First-principles data

Task: estimate the HSE12s result for a (11-20)-cut slab of LaFe2Si (about 8 Å thick (on the ordered crystal's own axes), with Os for the outermost Fe).
Answer: calculated Eg 0.00 eV

Q: What does PET-OMAD-S (machine-learned potential) give for Zr3Pt [Pm-3n, cubic]?
A: The incompressibility is 129 GPa.

Q: What does DFT (PBEsol) give for HfZrAsP(11-20) surface [R3m, rhombohedral] (7.3 Å film)?
A: The electronic density of states near the Fermi level (within about 0.2 eV) is 0.416 states/eV per atom.

Q: What does DFT (r2SCAN) give for La5Ag4Cu(101) surface [P4/mmm, tetragonal] (10.8 Å film)?
A: The electronic density of states near the Fermi level (within about 0.2 eV) is 0.782 states/eV per atom.

Q: What does DFT (r2SCAN) give for the (110) surface of BaSrSi [F-43m] (13.6 Å film)?
A: The ionisation energy is 2.63 eV.

Q: What does SCAN+rVV10 give for Co incorporated on the Ru sublattice (Co_Ru) in B2 RuAl [Pm-3m, cubic] (1 in 16)?
A: The electronic density of states near the Fermi level (within about 0.4 eV) is 0.729 states/eV per atom.

Task: estimate the DFT (LDA) result for ordered Cd0.5Hg0.5S(100) surface [P-4m2, tetragonal] (14.5 Å film).
Answer: E_vac − E_CBM 5.12 eV

Task: estimate the HSEsol result for an atomically thin sheet of MgCd2Cl6 [C2/m, monoclinic] (1 layer).
Answer: E_vac − E_CBM 3.43 eV